{"formula": "AlBaGa3", "case": "(100) thin film, about 11 Å thick, with Mg for the outermost Al", "xc": "r2SCAN", "theoretical bandgap [eV]": 0.00}
{"formula": "GaRhZr4", "sg": "I422", "case": "(100) face, 13.3 Å film", "xc": "HSE06", "theoretical bandgap [eV]": 0.00}